DFT results

MoF$_{5}$(g) + 5/4 SiH$_{4}$(g) = Mo(s) + 5/4 SiF$_{4}$(g) + 5/2 H$_{2}$(g)
functional: CCSD(T) with measured sublimation enthalpies
enthalpy change of the reaction at 298 K: -7.96 eV

BaPtSb in P$\bar{6}$m2, hexagonal, r2SCAN-relaxed structure
functional: PBEsol + Boltzmann transport with a constant mean free path
remark: the same calculation in r2SCAN missed its lab check; without dispersion, so weakly bound layers or chains may lie too far apart; so anisotropic that a polycrystal's value can lie far from the mean
ordinary low-field Hall coefficient R$_{H}$ for B ∥ a at 295 K (negative for electrons): 7.07 ×10⁻¹⁰ m³/C
295 K low-field ordinary Hall coefficient (B along c, electrons negative, holes positive): 5.45 ×10⁻¹⁰ m³/C
orientationally averaged weak-field ordinary Hall coefficient at 295 K: 6.53 ×10⁻¹⁰ m³/C

P21/c monoclinic phase of Hf$_{0.5}$Zr$_{0.5}$O$_{2}$ with Mg dopants at 3.12% of cation sites and charge-neutralizing O vacancies at 1.56% of sites, Zr$_{16}$Hf$_{15}$MgO$_{63}$ SQS supercell, one configuration, matched to the polar phase's (111) plane at +3% biaxial strain, own lowest-energy orientation
functional: r2SCAN+rVV10
remark: not checked against measurements
theoretical band gap E$_{g}$ (counting any defect levels): 4.2 eV

α-quartz SiO$_{2}$, Li–Sn defect pair (Li$_\text{i}$–Sn$_\text{Si}$), charge +1, atom: Sn with 4 O at 1.89 to 1.96 Å, part of the defect
functional: PBEsol ΔSCF on r2SCAN geometries
remark: such values missed their lab check, which had only other elements
ΔE$_{B}$(Sn 3d) relative to Sn_Si (q = 0): 1.18 eV

SrTiO$_{3}$ in the perovskite structure with 1 La and 1 Al substituting for Sr and Ti, respectively, per 8 f.u., quasi-random site occupation (one cell), zero-stress geometry
functional: DFT (LDA)
remark: not checked against measurements
E$_{form}$ from 0.875 perovskite-type SrTiO$_{3}$ and 0.125 perovskite-type LaAlO$_{3}$: 16.4 meV per formula unit

CCN* → CN* + C* on Si-terminated tetragonal WSi$_{2}$(112)
functional: harmonic transition-state theory on RPBE//rev-vdW-DF2
remark: the surface itself rearranges
log10 of the reverse rate constant in s⁻¹ at 300 °C, per site at unit coverages: 3.3

stepped Si(001)-(2×1) (rebonded SB steps, otherwise clean), reaction H* + H* → H2(g) (recombinative desorption) at the two atoms of the upper terrace's last dimer (Ge-H and Ge-H), 4.73 nm² surface cell
functional: r2SCAN+rVV10
remark: the steps were kept buckled, though a level form with spins is lower in some methods
zero-point energy correction to the activation energy: -0.13 eV

4H-SiC, Cl at the C position, 4H polytype, charge 0, spin 1/2, on the hexagonal site of C, about Cs symmetry, nucleus: Si with 4 C at 1.89 to 1.90 Å and 1 Si at 2.64 Å, 2.64 Å from the atom with the most spin
functional: PBEsol on HSE06 geometries
Voronoi atomic spin population ρ: 0.052 electrons

a-InGaZnO (In:Ga:Zn = 5:1:3), O atom (neighbours Zn at 1.84 Å (which has 3 O), Zn at 2.01 Å (5 O), In at 2.18 Å (6 O), In at 2.22 Å (6 O); 3.13 Å from the defect) at an O vacancy (charge +2; the missing O was bonded to 1 Ga and 2 Zn; nearest metals Zn at 2.4 Å, Zn at 2.5 Å, Ga at 2.7 Å, In at 2.9 Å and Ga at 3.4 Å)
functional: DFT-r2SCAN
remark: such values missed their lab check; a learned potential made the glass; the sign means little, as η is near 1
¹⁷O NMR quadrupolar coupling parameter C_Q: 3.30 MHz
quadrupolar asymmetry parameter η$_{Q}$: 0.89

an isolated pair of neutral Mg and Au atoms, lowest electronic state found
functional: scalar-relativistic r2SCAN
relative energy E$_{rel}$ of the second-lowest vs. the lowest electronic configuration found at 0.7 Å: 0.31 eV
relative energy E$_{rel}$ of the second-lowest vs. the lowest electronic configuration found at 0.8 Å: 0.95 eV
relative energy E$_{rel}$ of the second-lowest vs. the lowest electronic configuration found at 1 Å: 0.21 eV
relative energy E$_{rel}$ of the second-lowest vs. the lowest electronic configuration found at 1.1 Å: 0.20 eV
relative energy E$_{rel}$ of the second-lowest vs. the lowest electronic configuration found at 1.2 Å: 0.54 eV
relative energy E$_{rel}$ of the second-lowest vs. the lowest electronic configuration found at 1.3 Å: 0.85 eV

gas-phase dissociative ionization e⁻ + n-C4H10 → CH3CHCH2CH3 + H⁺ + 2 e⁻, parent molecule: butane
functional: CCSD(T)//ωB97X-D3(BJ)
thermochemical threshold at 0 K: 17.77 eV

gas-phase reaction Al(C2H5)2(acac) → Al(CH3C(O)CHC(CH2)O)(C2H5) + C2H6, acac: acetylacetonate
functional: RPBE//PBE0-D3(BJ)
remark: not checked against measurements
molar reaction enthalpy at 298 K: 64.6 kJ mol⁻¹

B on Sn's site in free-standing monolayer 1T-SnS2
functional: DFT-HSE06
remark: such sites, shapes and spins missed their lab check
N_↑ − N_↓ (q = 0): 1 μB
d(B–S) to the nearest neighbour at q = 0: 1.91 Å
net atomic charge of B from Bader analysis, charge state 0: 1.57 e
N_↑ − N_↓ (q = -1): 0.0 μB
d(B–S) to the nearest neighbour at q = -1: 1.84 Å
net atomic charge of B from Bader analysis, charge state -1: 1.71 e

SiMe3Cl adsorbed on β-Si3N4(0001) with 6.0 NH2 and 6.0 NH per nm², non-dissociative adsorption, θ = 0.67 nm⁻²
functional: RPA+rSE@PBEsol//r2SCAN+rVV10
remark: not checked against measurements
electronic adsorption energy ΔE$_{ads}$, exothermic negative: -0.40 eV

the aqueous cleavage of the Si-O bond of Si(OH)3-OSiH3 (a cluster model of SiO2) by H3PO4 with H3O⁺, 3 further explicit waters, etchant at 1 mol/L, its parts already together, associative path
functional: PBE0-D3(BJ)/SMD//B3LYP-D4
remark: this method missed its lab check
Gibbs free energy of the reactant complex relative to the separated reactants at 25 °C: 4.7 kJ mol⁻¹
ΔG$_{TS1}$ vs. isolated reactants (Si–O bond making plus 2 H transfers, T = 25 °C): 61.1 kJ mol⁻¹
Gibbs energy change from the separated reactants to the first intermediate (adduct) at 25 °C: 46.5 kJ mol⁻¹
ΔG of TS2 vs. separated reactants (H transfer, 25 °C): 66.8 kJ mol⁻¹
G(INT2, adduct) − G(separated reactants) at 25 °C: 59.4 kJ mol⁻¹
ΔG(TS3, Si–O cleavage + H transfer) vs. separated reactants at 25 °C: 63.5 kJ mol⁻¹

nitrogen substituting for oxygen in amorphous indium gallium oxide with In:Ga = 1:2, threefold O site in the pristine host with Ga at 1.78 Å and In at 2.05 and 2.12 Å, E$_{F}$ = E$_{C}$, ½N$_{2}$ and ½O$_{2}$ as references
functional: HISS
remark: a learned potential made the glass; not checked against measurements, and a related check on crystals missed; one site in one model
formation energy in charge state -1: 4.21 eV

monoclinic HfO2 in P21/c, W on Hf's site next to interstitial O, in its lowest form at each charge
functional: DFT-r2SCAN
remark: the supercell may bias an open shell's anisotropy; not checked against measurements
∂E^f/∂ε$_{biax}$, (001) plane, tensile ε > 0, q = -1, E$_{F}$ = VBM: 129 meV/%
rate of change of formation energy with axial tensile strain, stress applied along [100] only, charge -1, electron chemical potential at the valence band maximum: 55 meV/%

the gas-phase dissociative electron attachment e⁻ + Ni(MeCp)F → NiF + MeCp⁻
functional: r2SCAN-D4//ωB97X-D3(BJ)
remark: not checked against measurements; an electronic state is unsure
thermochemical threshold at 0 K: 2.33 eV

pristine surface of amorphous InGaZnO$_{4}$, Zn atom (bonded to 2 C, and to O and Zn of the surface) of intact adsorbed ZnEt2, adsorbed at an areal density of 0.86/nm²
functional: PBEsol ΔSCF on r2SCAN+rVV10 geometries
remark: not checked against measurements; one small patch, and a learned potential made the glass; at best metastable, as a reacted form is lower
core-level Zn 2p3/2 binding-energy shift (relative to Zn bonded to 2 C in gaseous ZnEt2): -0.55 eV

tetragonal (P42/nmc) ZrO2 with Ga on 6.25% of the cation sites and compensating vacancies on 1.56% of the O sites, clamped to the polar phase's (111) plane at -2% biaxial strain, in its own lowest orientation, one quasi-random Zr30Ga2O63 cell
functional: r2SCAN+rVV10
remark: not checked against measurements
shortest lattice parameter of the pseudocubic cell: 5.057 Å
median of the three pseudocubic lattice parameters: 5.066 Å
longest edge of the pseudocubic cell: 5.209 Å

I⁻ formation from gaseous NbI$_{2}$ by electron-induced ion-pair dissociation, leaving NbI⁺
functional: CCSD(T)//ωB97X-D3(BJ)
remark: not checked against measurements
thermochemical threshold at 0 K: 7.62 eV

HfZrO4 in Pc, vacancy of O next to interstitial H, polar orthorhombic phase, Hf and Zr in alternate (001) planes, charge -1, at a 4-fold site of O, C1 symmetry
functional: RPBE at r2SCAN's lattice
d(H–Hf) at the defect: 1.977 Å

bond scission in HCN* yielding CN* + H* on Si-terminated TiSi(210) (axes chosen so that b < c < a)
functional: RPBE//rev-vdW-DF2
remark: not checked against measurements
ΔE of reaction with adsorbates at infinite separation: 0.35 eV

gas-phase reaction MoCl5 + cyclo[OSiH2OSiH2OSiH2] → Mo(OSiH2OSiH2OSiH2Cl)Cl4, second reactant: a molecular model of a siloxane ring of three Si; surface modeled: silica
functional: ωB97X-D3(BJ)
doublet TS entropy relative to isolated reactants (T = 298 K, p = 1 bar): -193.0 J/(mol K)
ΔZPE‡ (doublet, relative to separated reactants): 3.5 kJ mol⁻¹

Ta in Im$\bar{3}$m, cubic, under [221] uniaxial tensile stress
functional: DFT-r2SCAN
remark: not checked against measurements; in r2SCAN an instability sets in before the peak
engineering strain corresponding to the ideal tensile strength: 30 %

the reactant complex of the gas-phase abstraction MoCl4 + SiH3 → MoCl3 + SiH3Cl, quartet
functional: ωB97X-D3(BJ)
length of the Mo–Cl bond that is cleaved in the reaction: 2.25 Å
Mayer bond order of the reaction's scissile Mo–Cl bond: 1.05
silicon–chlorine distance for the bond that the reaction forms: 3.05 Å
Si-Cl MBO (bond formed on reaction): 0.08

nitrogen substituting for oxygen in amorphous indium gallium zinc oxide (In:Ga:Zn = 1:3:2), O position with first-shell Ga at 1.85, 1.87, 1.89 Å in the undefected host, E$_{F}$ at the CB minimum, (1/2)N$_{2}$ and (1/2)O$_{2}$ as energy references
functional: HISS
remark: a learned potential made the glass; not checked against measurements, and a related check on crystals missed; a single hole may be bound too weakly; one site in one model
formation energy in charge state 0: 4.51 eV

clean (001) face of TiSi$_{2}$ in the C54 structure, O atom (in CO; bonded to C, and to Ti of the surface) of reacted CoCp(CO)2 (split into C5H5Co (on Si and Ti), CO (on Ti) and CO (on Si and Ti)), adsorbed at an areal density of 0.64/nm²
functional: RPBE ΔSCF on r2SCAN+rVV10 geometries
remark: its lab check passed, but had no case like this; the thin slab distorts; the surface is metastable, as it has a lower form; other products may be lower
O 1s BE (vs. E$_{F}$, one-point calibration to experiment): 530.59 eV

bis(N,N'-diisopropylacetamidinato)nickel adsorbed on hydroxylated α-Al2O3(0001), with 15.3 bridging OH per nm², non-dissociative adsorption, θ = 0.73 nm⁻²
functional: r2SCAN+rVV10
remark: not checked against measurements
electronic adsorption energy ΔE$_{ads}$, exothermic negative: -1.31 eV

wurtzite AlN, As at the Al position, charge state +2, free-carrier scattering neglected, defect concentration 1 × 10²⁰ cm⁻³, T = 300 K, RTA
functional: PBEsol (partly with r2SCAN force constants) + T-matrix and Boltzmann transport
remark: the same calculation in r2SCAN missed its lab check on dopants that give free carriers; the defect's scattering is probably a little low
phonon frequency at 50% cumulative lattice thermal conductivity: 3.6 THz
phonon mean-free-path threshold below which 50% of heat conduction occurs: 350 nm

dissociation of adsorbed CH$_{2}$C(C)C(C)CHO into adsorbed CH$_{2}$C(C)C(C)CO and H on Ru(0001)
functional: optB88-vdW//rev-vdW-DF2
remark: the same calculation in rev-vdW-DF2 missed its lab check
activation barrier relative to the adsorbed reactant: 0.79 eV

the aqueous reaction HF + SiH2(OH)(OSiH3) → SiH2F(OH) + SiH3(OH), undissociated molecules at 1 mol/L in pure water, no explicit solvent
functional: r2SCAN-D4/SMD//B3LYP-D4
remark: checked against only a few measurements; the continuum hydrates HF too weakly
free energy of reaction ΔG$_{r}$ (T = 25 °C): -30.8 kJ mol⁻¹